Computed values

[HSE12] ZnC4H4O4 [C2]: calculated band gap = 7.5 eV
[HSE06@PBE] zinc silicon nitride [R-3m]: calculated band gap = 3.6 eV
[hybrid DFT (HSE06)] MnP-type vanadium monosulfide, -0.5% biaxial strain in the (001) plane: calculated band gap = 0.0 eV
[HISS] CNRu2W2 [Pm]: calculated band gap = 0.0 eV
[evGW0@r2SCAN] CsRbGeBr4 [I4mm], +2% biaxial strain in the (110) plane, other dimensions held: calculated band gap = 2.6 eV
[DFT (PBEsol)] Zr5Ga intermetallic [Cmmm]: calculated band gap = 0.0 eV
[hybrid DFT (HSE06)] CsAgO2 (cesium silver oxide) [C2/c]: calculated band gap = 2.9 eV
[hybrid DFT (HSE06)] Mg6CdZnSe8 (magnesium cadmium zinc selenide) [P4/mmm]: calculated band gap = 0.4 eV
[DD-PBE0+SOC] AtLa3O4 [P4/mmm]: calculated band gap = 3.5 eV
[rMGGAC] IrZn2 intermetallic [Fm-3m]: calculated band gap = 0.0 eV; vs observed: IrZn2 (phase not stated): band gap 0 eV (a metal, no gap)
[DFT (r2SCAN)] Ti3PtN (titanium platinum nitride) [Pmmm]: calculated band gap = 0.0 eV
[r2SCAN+SOC] BaSrZn2SiGe [P3m1]: calculated band gap = 0.0 eV
[HSE06+D3(BJ)] ClI3Sb4Se4 [Cm]: calculated band gap = 0.9 eV
[hybrid DFT (HSE06)] Ba2ZnSbO6 [Fm-3m], on the lattice of Ba2MgSbO6: calculated band gap = 0.0 eV
[hybrid DFT (HSE06)] MgLaCu2 [Fm-3m]: calculated band gap = 0.0 eV
[DFT (PBEsol)] KLi2S3SbSe [Cm]: calculated band gap = 1.7 eV